First-principles data

According to PBEsol, neutral antisite titanium on the zirconium sublattice in TiZrCSe [#160] (28-atom supercell) has a mean radial displacement of the defect's first coordination shell (positive outward) of -0.050 Å and a largest displacement of a host atom of 0.075 Å.
At the PBEsol level, a neutral Co-on-Hf antisite in HfTiCo2Sb2 [R3m] (24-atom cell) shows a mean radial displacement of the defect's first coordination shell (positive outward) of -0.029 Å and a largest displacement of a host atom of 0.048 Å.
According to PBE, a neutral vacancy on the gallium sublattice in Al2GaMn2Ge [#99] (24-atom supercell) has a mean radial displacement of the defect's first coordination shell (positive outward) of -0.039 Å and a largest displacement of a host atom of 0.117 Å.
According to PBE, a neutral Al vacancy in AlB2P3 [P3m1] (24-atom cell) has a mean radial displacement of the defect's first coordination shell (positive outward) of -0.274 Å and a largest displacement of a host atom of 0.373 Å.